Computed values

r2SCAN ΔSCF gives an added O atom (bonded to 4 Ti at 1.90 to 2.01 Å; 2.6 Å into the electrode from the electrode's outer plane that the polarization points towards) at interstitial O (2.6 Å into the electrode from the electrode's outer plane that the polarization points towards) in a stack of orthorhombic Hf0.5Zr0.5O2 between TiN(111) electrodes (remark: atoms' shifts narrowly missed their lab check; one small model of the interface; a lower structure may be missing; the stack's own moments are left out; the shift's zero is unsure by a few tenths of an eV; includes this model's interface dipole) an O 1s core-level shift from the average 3–5.5 Å-from-metal line of undefected orthorhombic Hf0.5Zr0.5O2 of -1.25 eV. HSE06 on r2SCAN geometries gives the recoil ejection of Cl from the surface of MoS2 monolayer with 2.9 added Cl atoms/nm² (outermost Cl atom with 1 Cl-Mo bond to the surface, recoil along the outward surface normal, 1.40 nm² cell, 0 K) (remark: not checked against measurements) an unrelaxed removal energy of neutral Cl (all atoms fixed) of 3.02 eV. HSE06 predicts that the Mg(Ga)–Be(Ga) complex in monoclinic gallium oxide (charge -1, spin 1/2, on the Ga site with 4 O at a mean 1.84 Å and the Ga site with 6 O at a mean 2.00 Å, about C1 symmetry, nucleus: Ga with 4 O at 1.81 to 1.91 Å, 1.91 Å from the atom with the most spin) (remark: the isotropic part lacks core polarization) has a principal value of A(⁶⁹Ga) closest to zero of -77.9 MHz, a ⁶⁹Ga A-tensor eigenvalue of intermediate magnitude of -80.5 MHz and a principal value of A(⁶⁹Ga) with the greatest magnitude of -83.3 MHz. r2SCAN on HSE06 geometries gives the Nb(Hf)–La(Hf) complex in monoclinic hafnium oxide in No. 14 (charge +2, spin 1, about C1 symmetry, nucleus: O with 3 Hf at 2.13 to 2.16 Å, 1 O at 2.36 Å and 1 La at 2.37 Å, 2.36 Å from the atom with the most spin) (remark: in a test radical the isotropic part was over 25% off the all-electron value) an isotropic part of the ¹⁷O hyperfine tensor of -5.10 MHz and a ¹⁷O anisotropic hfi parameter (A∥ − a)/2 of -6.33 MHz. PBEsol gives Zn4 cluster adsorbed on clean GaN(10-10) (putative global minimum, unreacted with the surface) (remark: the same calculation in r2SCAN+rVV10 missed its lab check) a per-atom dissociation energy of the supported cluster into isolated adatoms of 0.17 eV, a reaction energy for cluster(N) → cluster(N−1) + isolated adatom, all adsorbed of 0.46 eV, an E_f/atom, referenced to the bulk metal of 0.39 eV, an average energy per atom needed to remove all atoms of the cluster from the surface to vacuum as free atoms of 1.19 eV and an energy to split into supported clusters of 2 and 2 atoms of 0.63 eV. binary-encounter-Bethe (BEB) theory on G0W0 levels//ωB97X-D3(BJ) predicts that gaseous Ge(NMe2)2 (name: bis(dimethylamido)germanium) (remark: not checked against measurements) has a Maxwellian EII rate coefficient at kT_e = 2 eV of 9.7e-16 m³/s, a Maxwellian EII rate coefficient at kT_e = 3 eV of 6.1e-15 m³/s, a Maxwellian EII rate coefficient at kT_e = 5 eV of 3.4e-14 m³/s and a Maxwellian EII rate coefficient at kT_e = 10 eV of 1.6e-13 m³/s. r2SCAN predicts that Mn_Si at the 60° perfect dislocation in Si (silicon) in No. 227 (Burgers vector 1/2⟨110⟩, line along ⟨110⟩, glide plane (111), core structure: glide set, with a 5/7 ring and its core atoms paired along the line, one defect per 15.4 Å of line) (remark: this method missed its lab check) has a defect–dislocation interaction energy at defect charge q = +1, with attraction counted as positive of 1.42 eV and a defect–dislocation interaction energy at defect charge q = -1, with attraction counted as positive of 1.22 eV. RPBE-D3//r2SCAN+rVV10 gives TaCl5 adsorbed on the clean La2O3(0001) surface of the hexagonal phase (adsorbed as the whole molecule, 0.83 per square nanometre) (remark: not checked against measurements) an E_ads (negative for stable adsorption) of -2.54 eV. PBEsol on r2SCAN geometries gives Zn(i) migration in Nb (niobium) in No. 229 (remark: the same calculation in r2SCAN missed its lab check) a highest transition-state energy, with the substitutional dopant as the zero of energy of 3.29 eV. RPBE//r2SCAN+rVV10 gives the reaction Ga(C2H5)3(g) + NH2* → NH(Ga(C2H5)2)* + C2H6(g) (exchange with a surface group; the two bonds swap partners) at a surface In atom on H-precovered InN(0001), reaction site excepted (H-covered to 0.75 monolayer, next to an H-covered In, 1.30 nm² periodic surface cell) (remark: not checked against measurements; a higher saddle may lie on the way; a lower path may exist; the saddle covers only a later part of the step; the surface rearranged as it relaxed) an activation energy from the start of the reaction path of 1.78 eV and a transition state energy with respect to the isolated reactants of 0.86 eV. r2SCAN on r2SCAN+rVV10 geometries predicts that a C atom (bonded to 3 H and C; one of 3 alike) of intact adsorbed (3-aminopropyl)triethoxysilane on bare Mo(110) (coverage 0.65 per nm²) has an initial-state Bader charge of C (no core hole) of 0.06 e and a range of initial-state C 1s core-level shifts among like atoms (max − min) of 0.26 eV. DD-r2SCAN predicts that As on Si's site next to interstitial H in 4H-SiC in P63mc (on the quasi-cubic site of Si, net spin 0 μB at charge +2 and 1 μB at charge +1, in a metastable form at charge +2) (remark: one charge is never the lowest (negative U); the pair isn't bound at some charges; one vibration describes it poorly; such values missed their lab check) has a Huang–Rhys factor in charge state +2, starting from the geometry of charge state +1 of 9.3, an effective phonon energy ħΩ in charge state +2, along the +2/+1 configuration coordinate of 153 meV and an effective phonon energy ħΩ in charge state +1, along the +2/+1 configuration coordinate of 148 meV. r2SCAN+rVV10 on rev-vdW-DF2 geometries gives an ordered monolayer of the carboxylic acid C12H24O3 (R-COOH → RCOO* + ½ H2, R = 11-hydroxyundecyl) on bare Rh(111) substrate (surface density 4.02 molecules per nm², 1 in each cell) (remark: this kind of calculation missed its lab check; such changes were mostly too negative) a work function shift ΔΦ on coating of -1.88 eV. harmonic transition-state theory on optB88-vdW//rev-vdW-DF2 predicts that the elementary step RuOF4* → RuF4* + O* on Zn-covered Ru(0001) with 15.7 preadsorbed Zn atoms per nm² (slab area 1.02 × 10⁻¹⁴ cm² per cell) (remark: the same calculation in rev-vdW-DF2 missed its lab check on clean surfaces' barriers; the barrier may be far too high, as the path may not begin at the reactant's lowest pose; may be too fast, as any rise to the separated fragments isn't counted) has a log10 of the reaction probability per incident gas molecule at 300 °C of 0.0. r2SCAN ΔSCF on r2SCAN+rVV10 geometries gives an F atom (bonded to C; F-C 1.35 Å; one of 2 alike) of intact adsorbed hexafluorobutadiene on bare cubic TaN(100), distorted (coverage 0.65 per nm²) (remark: its lab check passed, but had no case like this; the thin slab distorts; the surface is metastable, as it has a lower form; the slab is probably too thin, so it may be 0.4 eV off; at best metastable, as a reacted form is lower) a F 1s binding energy (referenced to the Fermi level, calibrated to one measured line) of 687.30 eV. r2SCAN gives an O atom (of a hydroxyl; neighbours Ga at 2.05 Å (which has 5 O), In at 2.20 Å (6 O), In at 2.47 Å (5 O); H at 1.000 Å; 1.0 Å from the defect) at interstitial H (charge +1; as a hydroxyl; nearest metals Ga at 2.4 Å, In at 2.6 Å, In at 2.7 Å, In at 2.9 Å and In at 3.1 Å) in amorphous In-Ga oxide (In:Ga = 3:1) (remark: not checked against measurements; a learned potential made the glass; without the cell's charged background, about 0.2 eV higher per unit of positive charge; with the core hole its sign may differ) a ΔE_B(O 1s, initial state) with respect to the pristine-film O average of 0.61 eV and an initial-state O 1s core-level shift (CLS) from the same atom's binding energy in the pristine structure of 0.79 eV. HSE06 gives Hf on Ge's site next to N on O's site in alpha-quartz GeO2 in P3121 (in its lowest form at each charge) (remark: the supercell may bias an open shell's anisotropy; not checked against measurements) a P_min (q = +1, E_F at VBM), lowest principal value of the elastic dipole tensor P_ij (P > 0 for expansion) of -4.8 eV, a middle of the three eigenvalues of the elastic dipole P, charge state q = +1, Fermi level pinned at the VBM, P > 0 for expansion of 3.0 eV and a largest principal elastic dipole component, q = +1, Fermi level referenced to and set at the VBM (positive sign for lattice dilation) of 10.2 eV. DD-PBE0 on HSE06 geometries gives Mn on Al's site in alpha-Al2O3 in R-3c (charge 0, spin 2, about C1 symmetry, nucleus: O with 3 Al at 1.83 to 1.97 Å and 1 Mn at 2.07 Å, 2.07 Å from the atom with the most spin) an isotropic part of the ¹⁷O hyperfine tensor of -9.33 MHz, a ¹⁷O anisotropic hfi parameter (A∥ − a)/2 of -1.66 MHz, a ¹⁷O quadrupole coupling constant of 2.52 MHz and a net spin within the atom's Voronoi cell of 0.044 electrons. DD-PBE0 on HSE06 geometries predicts that the H(i)–v(B) complex in cubic boron nitride (charge +1, spin 3/2, about C3v symmetry, nucleus: B with 4 N at 1.53 to 1.57 Å, 1.53 Å from the atom with the most spin, mean of 3 alike) (remark: a state with opposed spins is lower; not HSE06's ground state) has an isotropic ¹¹B hyperfine coupling constant of -7.29 MHz, a dipolar hyperfine coupling T of ¹¹B (A∥ = a_iso + 2T) of 1.08 MHz, a boron-11 quadrupole coupling constant (QCC) of 0.36 MHz and a net spin within the atom's Voronoi cell of -0.004 electrons. RPBE//rev-vdW-DF2 predicts that CH2C(O)CC(CH)O* → CH2C(O)CCO* + CH* on Ir(211) precovered with 3.7 O atoms/nm² (slab area 1.09 × 10⁻¹⁴ cm² per cell) has an activation energy from the adsorbed reactant of 1.16 eV, an E_a of the reverse step, with the products adsorbed apart as the reference of 1.65 eV and a transition-state energy relative to that on the clean surface, both referenced to the gas phase of 1.54 eV. rev-vdW-DF2 gives the reaction CH3Cl* → CH3* + Cl* on Cu(111) (remark: not checked against measurements) a reaction energy for separately adsorbed reactants and products of -0.80 eV. rev-vdW-DF2 predicts that the band of the Hf-O stretch of O bonded to Hf and two Zr (mixed with the skeletal bend at Zr bonded to seven O; one mode per cell) at the reacting site before the step HfCl3* → HfCl2* + Cl* (earlier: HfCl4 dissociates at its bond to Cl) on bare monoclinic ZrO2(-111) (1.3 nm² cell) (remark: not checked against measurements) has an absolute IR intensity A per cell (E-field perpendicular to the surface) of 100 km/mol. r2SCAN on r2SCAN+rVV10 geometries gives a surface Ti atom (bonded to H and 8 Si, and to C of the adsorbate; level with the adsorbate-free surface's top heavy atom) beside intact adsorbed Ta(NtBu)(NEt2)3 on clean (001) face of TiSi2 in the C54 structure (adsorbed at an areal density of 0.64/nm²) (remark: the thin slab distorts; the surface is metastable, as it has a lower form; partly dissociated, with a bond stretched by over 18%; at best metastable, as a reacted form is lower; a bond of the surface opens) an initial-state Bader charge of Ti (no core hole) of 1.24 e and a QTAIM charge of Ti in the presence of the core hole, including the hole's charge of 0.84 e. r2SCAN+rVV10 predicts that the etch step (*CH2)2(*O)SiF + CH3F(g) → (*CH2)2SiF2 + *OCH3 (CH3F breaking the Si-O back bond; CH2 in place of two of the site's O neighbours) on α-cristobalite SiO2(101) slab terminated by 4.9 single Si–OH groups per nm² of surface (simulation box with 1.63 nm² in-plane area) has a dipole moment change Δμ_z per cell (z pointing out of the surface, after minus before the step, any volatile product removed) of 0.01 e Å. dielectric-dependent range-separated hybrid r2SCAN predicts that Se adatom on freestanding monolayer 1T-ZrSe2 (remark: one charge is never the lowest in HSE06 (negative U); such values missed their lab check) has a (2-/-) CTL above the VBM of 1.45 eV and a (2-/-) CTL below the CBM of 0.38 eV. r2SCAN gives the 12 In atoms in amorphous In-Ga-Zn oxide (In:Ga:Zn = 1:4:1) (defect-free, quenched sample 4) (remark: not checked against measurements; a learned potential made the glass) a standard deviation of the initial-state In 1s core-level shift across atoms of 0.36 eV, an initial-state min(E_B) − ⟨E_B⟩ for In 1s of -0.86 eV and a ΔBE_max(In 1s) (initial-state approximation, referenced to the site average) of 0.43 eV. r2SCAN predicts that a Ga atom (bonded to 4 O; 3.68 Å from the defect) at an O vacancy (charge 0; the missing O was bonded to 3 Ga; nearest metals Ga at 1.4 Å, Ga at 1.8 Å, Ga at 2.2 Å, Ga at 3.4 Å and Ga at 3.4 Å) in amorphous In-Ga-O with In:Ga = 1:5 (remark: not checked against measurements; a learned potential made the glass; with the core hole its sign may differ) has a ΔE_B(Ga 1s, initial state) with respect to the pristine-film Ga average of 0.10 eV and an initial-state Ga 1s core-level shift (CLS) from the same atom's binding energy in the pristine structure of 0.08 eV. r2SCAN on r2SCAN+rVV10 geometries predicts that P-3m1 HfS2 doped with 3.1×10^20 cm^-3 Re on Hf sites (2.08% substitution) (neutral dopants periodically arranged in the layered bulk, cell fixed to the undoped r2SCAN+rVV10 one, spin-orbit interaction omitted) (remark: not checked against measurements) has a net magnetic moment per dopant of 3 μ_B, a magnetisation projected onto the Re atom of 2.12 μ_B and a magnetic moment μ_NN on the neighbors of Re of 0.24 μ_B. r2SCAN predicts that the C-site vacancy in the interface region of SiO2 on a 4H-SiC(1-100) substrate (4H-SiC side of interface 2, depth 1.2 Å, site with 4 Si neighbors) (remark: one site in one model; not converged with the cell's size; the same calculation in HSE06 missed its lab check) has a spacing of the (q/q−1) and (q+1/q) charge transition levels, U_eff = ε(q/q−1) − ε(q+1/q), at q = +1 of 0.04 eV. HISS gives near-interfacial oxygen vacancy in the SiO2/GaN(1-100) system (0.7 Å into the amorphous SiO2 from interface 1, total charge +2, reaction: H in the O vacancy + H on a nearby anion → the vacancy + H2) (remark: one path at one site in one model; the H2 is bound to the site; not checked against measurements) a forward activation energy of 0.53 eV, an energy of the transition state relative to the final state of 0.68 eV and a total-energy change from initial to final state of -0.15 eV. r2SCAN ΔSCF on r2SCAN+rVV10 geometries gives a Cl atom (in Cl4Mo; bonded to Mo, and to 3 Ti of the surface; one of 3 alike) of the adsorbed product of the step MoCl5 → MoCl4* + Cl* on adsorbate-free Ti(0001) (adsorbed at an areal density of 0.84/nm²) (remark: not checked against measurements; the product may have lower forms) a BE(Cl 2p3/2) + Φ(adsorbate-free surface) − BE(Cl 2p3/2, Cl bonded to H in HCl gas) of -2.78 eV, a Cl 2p3/2 BE shift, initial-state part (adsorbate-free surface WF added, reference: Cl bonded to H in gas-phase HCl) of 1.42 eV and a Cl 2p3/2 BE shift due to final-state effects, referenced to Cl bound to H in HCl vapor (WF of the adsorbate-free surface added to the BE) of -4.20 eV. rev-vdW-DF2//r2SCAN+rVV10 predicts that the reaction H2O(g) → OH* + H* (dissociative adsorption; OH goes to the Ge adatom and H to the Ge rest atom) at an adatom and the nearest rest atom (bare Ge and bare Ge) on clean Ge(111)-2×2 with adatoms (1.66 nm² cell) (remark: not checked against measurements) has an adsorption energy of the reactant before it reacts (negative values mean binding) of -0.24 eV and a reaction energy with the separated reactants as the zero of energy, to the product of -0.47 eV.